Simulation summary

Compound; Space group; Case; Method; CQ(¹³⁷Ba) [MHz]; Integrated spin magnetization in the atom's Voronoi volume [electrons]
monoclinic HfO2; No. 14; N_O-Ba_Hf associate, charge +2, spin 1/2, on the O site with 3 Hf at a mean 2.08 Å, about C1 symmetry, nucleus: Ba with 9 O at 2.32 to 3.16 Å and 1 N at 2.85 Å, part of the defect, 2.85 Å from the atom with the most spin; r2SCAN on HSE06 geometries; 171; 0.002